{"compound": "In2S3/In2S3 bilayer with α-In2Se3-type layers, sixfold sides facing each other and stacking sequence AbBcA BaCcB", "system": "atomic planes listed from the bottom, A/B/C for anions and a/b/c for cations", "method": "HSE06-D3(BJ) on r²SCAN+rVV10 geometries", "remark": "not checked against measurements; a layer's own planes slip at some shifts, so it may keep its form only by symmetry", "Δφ (electrostatic potential in vacuum, above minus below) [mV]": -9.7}
{"compound": "antiparallel bilayer of H-WTe2 on H-MoTe2 in AbA CbC stacking", "system": "stacking listed bottom to top, anions in uppercase, layers strained to a common in-plane lattice constant", "method": "rev-vdW-DF2", "remark": "not checked against measurements", "Δφ (electrostatic potential in vacuum, above minus below) [mV]": 41.2, "interlayer shear phonon frequency with the layers treated as rigid [cm⁻¹]": 9.0, "LB mode frequency (rigid-layer approximation) [cm⁻¹]": 20.9}
{"compound": "antiparallel bilayer of GaSe-type AlTe on InSe midway between AbbA BaaB and AbbA CbbC stacking", "system": "stacking listed bottom to top, anions in uppercase, layers strained to a common in-plane lattice constant", "method": "optB86b-vdW", "remark": "not checked against measurements", "Δφ (electrostatic potential in vacuum, above minus below) [mV]": 156.2}
{"compound": "3L MoS2 (AbA BaB AbA)", "system": "atomic planes listed from the bottom, A/B/C for anions and a/b/c for cations", "method": "HSE06-D3(BJ) on r²SCAN+rVV10 geometries", "remark": "not checked against measurements", "Δφ (electrostatic potential in vacuum, above minus below) [mV]": 0.0, "vertical 2D polarization (up is positive) [pC/m]": 0.000}
{"compound": "bilayer α-In2Se3 with AbBcA BaCcB stacking (tetrahedral sides facing away from each other)", "system": "with +4% biaxial strain applied, stacking notation starts at the bottom, capitals mark anions", "method": "HSE06-D3(BJ) on r²SCAN+rVV10 geometries", "remark": "not checked against measurements", "Δφ (electrostatic potential in vacuum, above minus below) [mV]": 4.0}
{"compound": "a parallel bilayer of WS2 in AbA BcB stacking", "system": "under a vertical pressure of 4 GPa, sites lettered from the bottom, anions in capitals", "method": "optB86b-vdW", "remark": "not checked against measurements", "Δφ (electrostatic potential in vacuum, above minus below) [mV]": -110.2, "interlayer shear phonon frequency with the layers treated as rigid [cm⁻¹]": 27.0, "LB mode frequency (rigid-layer approximation) [cm⁻¹]": 46.7, "energy difference between the two topmost valence bands at K [meV]": 129, "site-averaged interlayer electrostatic potential difference φ_upper − φ_lower [mV]": -108.3}
{"compound": "two-layer vdW heterostructure stacked AbA BcB with MoSe2 beneath MoSSe (Se-Mo-S from the bottom)", "system": "stacking listed bottom to top, anions in uppercase, layers strained to a common in-plane lattice constant", "method": "HSE06-D3(BJ) on r²SCAN+rVV10 geometries", "remark": "not checked against measurements", "Δφ (electrostatic potential in vacuum, above minus below) [mV]": -812.0}
{"compound": "anti-aligned PtS2 bilayer in the AbC AcB registry", "system": "with +4% biaxial strain applied, stacking notation starts at the bottom, capitals mark anions", "method": "HSE06-D3(BJ) on r²SCAN+rVV10 geometries", "remark": "not checked against measurements", "Δφ (electrostatic potential in vacuum, above minus below) [mV]": 97.5}